Simulation summary

1. SnGeSi6 (space group R3m), at 2 GPa: LDA calculated bandgap 0.26 eV
2. Ti2WHfO8 (space group Pmmm): HSE06 calculated bandgap 0.00 eV
3. B2 MnHg, +1% uniaxial strain along [001]: PBE calculated bandgap 0.00 eV [measured: unstrained MnHg (Pm-3m): band gap 0 eV (metallic, no gap)]
4. Sn2SSe3 (space group P-3m1), at 1 GPa: HSE06@PBE (remark: doubtful: the k-points may have missed a band edge, or a crossing of bands) calculated bandgap 1.27 eV
5. WNb2Zr2C5 (space group R-3m): r2SCAN calculated bandgap 0.00 eV
6. SnSi3 (space group P-4m2): HSE06@PBE calculated bandgap 0.74 eV
7. SnMgO2 (space group P4mm): rev-vdW-DF2 calculated bandgap 1.64 eV
8. AlIn5N6 (space group Cm): PBEsol+D3 calculated bandgap 0.15 eV
9. Na2K2OI2 (space group I4/mmm): r2SCAN+D3(BJ) calculated bandgap 1.98 eV
10. Cd5Se2Te3 (space group I-4m2), +1.2% shear strain between [110] and [001]: HSE06 calculated bandgap 1.42 eV [measured: unstrained CdSe0.4Te0.6 (alloy): band gap 1.32 eV (minimum of gap versus composition)]
11. LiAg2Cl2Br (space group P3m1), +3% biaxial strain in the (0001) plane: HSE06 calculated bandgap 3.24 eV
12. Ge5Si7 (space group Cm), +0.5% biaxial strain in the (001) plane: HSE06@PBE calculated bandgap 0.98 eV
13. NbW2VC4 (space group Pmm2), at 5 GPa: LAK calculated bandgap 0.00 eV
14. Ba4Sb3 (space group I-43d), on the lattice of Ba4Bi3: r2SCAN+rVV10 calculated bandgap 0.00 eV
15. CsBr (space group Pm-3m), on the lattice of TlBr: GW (G₀W₀@PBE) calculated bandgap 6.28 eV [measured: unstrained CsBr (CsCl type, Pm-3m): band gap 7.3 eV (mostly low-temperature values)]
16. Cd2HfZrO6 (space group R3): PBE calculated bandgap 2.34 eV